DFT results

Calculations on the band of the O-H stretch of OH bonded to Zn (one mode per cell) at the reacting site before the step Zn-O-H* + HfCl4 → Zn-O-HfCl3* + HCl (earlier: ZnMe2 binds at O-H and loses Me as CH4, then H2O replaces the grafted group's Me with OH, releasing CH4) on α-cristobalite SiO2(101) with 4.9 single silanols per nm² (1.6 nm² cell) with r²SCAN+rVV10 yield a bond length averaged over the stretching bonds of 0.960 Å and a Cartesian spring constant between the bonded atoms along the internuclear axis of 50.6 eV/Å².